Simulation summary

A nearest-neighbor Mn_Ga–V_N pair in wurtzite GaN (P6_3mc) (charge 0, spin 5/2, about Cs symmetry, nucleus: Ga with 4 N at 1.91 to 1.95 Å, 3.16 Å from the atom with the most spin) was studied in HSE06 hybrid DFT (remark: the isotropic part lacks core polarization), where its gallium-69 contact hyperfine constant equals 10.1 MHz and its b(⁶⁹Ga) (axial hf term, A∥ = a + 2b) equals 0.65 MHz.